Q: What does HSE06 hybrid DFT give for a neutral Pd vacancy (site 1 of 3) in SrPd4Si (Pmma) (24-atom cell)?
A: The electronic DOS in a window of about ±0.4 eV centered on the Fermi energy is 0.268 states/eV per atom.

Q: What does HSE06 hybrid DFT give for Au$_2$Ni (110) (I4/mmm, No. 139) (4.0 Å thick film) (remark: doubtful: it includes the strain energy of another functional's geometry)?
A: The surface energy per unit area is 0.66 J/m2.

Task: estimate the r2SCAN meta-GGA result for As$_2$Ga$_2$In$_6$PSb$_5$ (Cm, No. 8).
Answer: crystal density 5.472 g/cc, ⟨d$_{NN}$⟩ 2.621 Å, lattice parameter a 15.34 Å, cell length b 8.863 Å, cell length c 8.834 Å and β (conventional cell) 125.1 °

Q: What does HSE06 hybrid DFT give for Co$_4$Ni$_8$Pt (001) (C2/m, No. 12) (10.2 Å thick film)?
A: The net magnetic moment μ is 1.23 μB per atom.

Q: What does r2SCAN+D4 give for Hg$_2$S$_3$TeZn$_2$ (11$\bar{2}$0) (P3m1, No. 156) (8.1 Å thick film)?
A: The electron affinity (EA) is 4.17 eV.

Q: What does HSE06 hybrid DFT give for Pb6Sn2Se2AsTe5 (Cm) (close pair) (remark: doubtful: it includes the strain energy of another functional's geometry)?
A: The energy change ΔE on forming the pair from isolated defects is -0.117 eV.

Task: estimate the PET-OMat-S (machine-learned potential) result for L12 Rh$_3$Sc (111) (6.7 Å thick film).
Answer: surface energy per unit area 1.71 J/m2

Task: estimate the PET-OMAD-S (machine-learned potential) result for the (10-10) surface of CdZn2Se3 (P31m) (12.2 Å film).
Answer: surface energy per unit area 0.31 J/m2

Q: What does HSE06 hybrid DFT give for Ge$_5$Si (R32, No. 155)?
A: The calculated widest DOS gap near the Fermi level E$_F$ is 0.626 eV and the calculated energy gap between occupied and unoccupied states is 0.626 eV.

Q: What does PBEsol+D3(BJ) give for Ag$_2$BaO$_2$ (I4$_1$/amd, No. 141)?
A: The volume is 17.4 Å³ per atom.

Task: estimate the DFT-LDA result for a S substitutional on P (site 3 of 4) in As$_3$Ga$_2$In$_5$P$_4$ (Cm, No. 8) (substituted fraction x = 1/12).
Answer: calculated energy gap between occupied and unoccupied states 0.000 eV

Task: estimate the r2SCAN+D3(BJ) result for TeSe2 (C2).
Answer: calculated direct band gap 0.904 eV